We ran DFT-r2SCAN on Sn3Pb5O12 in P1 (remark: doubtful) and found that its relative permittivity ε$_{r}$ (electronic contribution, averaged over directions) is 6.283 and its mean long-wavelength refractive index is 2.507. We ran DFT-PBEsol on tetragonal Na$_{2}$BaSiSe$_{4}$ in I$\bar{4}$2m and found that its cell volume per atom is 27.3 Å^3/atom. We ran PET-MAD-S 1.6+D3(BJ) (machine-learned potential) on BaYTe₂F in P4/mmm, tetragonal and found that its cell volume per atom is 31.5 Å^3/atom. When rhombohedral Ti$_{3}$NbC$_{4}$ in R$\bar{3}$m is calculated with DFT-PBEsol, the bulk modulus B$_{0}$ is 280 GPa.